Simulation summary

At the HSE06 hybrid DFT level, an interstitial manganese atom in Si (charge 0, spin 3/2, about C3v symmetry, nucleus: Mn with 10 Si at 2.42 to 2.79 Å, part of the defect and with the most spin) (remark: transition-metal guests' couplings missed their lab check; the orbital term is left out, and may be large) shows a smallest-magnitude principal value of the ⁵⁵Mn hyperfine tensor of -127 MHz, an intermediate-magnitude principal value of the ⁵⁵Mn hyperfine tensor of -152 MHz, an A(⁵⁵Mn) principal value of largest magnitude of -152 MHz and a core-polarization contribution to the ⁵⁵Mn isotropic hyperfine constant of -290 MHz.

According to HSE06 hybrid DFT, a substitutional manganese impurity at the silicon site in beta-N4Si3 (charge 0, spin 3/2, about Cs symmetry, nucleus: Mn with 4 N at 1.80 to 1.85 Å, part of the defect and with the most spin) (remark: transition-metal guests' couplings missed their lab check; the orbital term is left out, and may be large) has a smallest-magnitude principal value of the ⁵⁵Mn hyperfine tensor of -50.5 MHz, an intermediate-magnitude principal value of the ⁵⁵Mn hyperfine tensor of -65.4 MHz, an A(⁵⁵Mn) principal value of largest magnitude of -161 MHz and a core-polarization contribution to the ⁵⁵Mn isotropic hyperfine constant of -228 MHz.

At the HSE06 hybrid DFT level, Mn on Zn's site in wurtzite ZnO (space group P63mc) (charge +2, spin 3/2, about Cs symmetry, nucleus: Mn with 4 O at 1.77 to 1.82 Å, part of the defect and with the most spin) (remark: transition-metal guests' couplings missed their lab check; the orbital term is left out, and may be large) shows a smallest-magnitude principal value of the ⁵⁵Mn hyperfine tensor of -80.3 MHz, an intermediate-magnitude principal value of the ⁵⁵Mn hyperfine tensor of -83.1 MHz, an A(⁵⁵Mn) principal value of largest magnitude of -164 MHz and a core-polarization contribution to the ⁵⁵Mn isotropic hyperfine constant of -236 MHz.